Computed values

rock-salt VN (Fm-3m)
functional: DFT (PBE)
density: 6.188 g/cm³
mean nearest-neighbour distance: 2.058 Å
lattice parameter a: 4.116 Å
avg. NN distance at the V site (6 neighbors): 2.058 Å
experimental value: density 6.11 g/cm³ (cubic), a = 4.14 Å (cF8)

MoSTe (R3m)
functional: PBE+D3(BJ)
remark: without LO-TO splitting
highest optical phonon frequency at Γ: 411 cm⁻¹

ordered CaZr0.5Ti0.5O3 (I4/m), in the Sr2ZrTiO6 lattice
functional: r2SCAN meta-GGA
computed energy band gap: 3.24 eV

GeBiSb3S7 (P3m1)
functional: LDA (VWN)
directional harmonic mean hole mass ⟨1/m_h*⟩⁻¹: 0.374 mₑ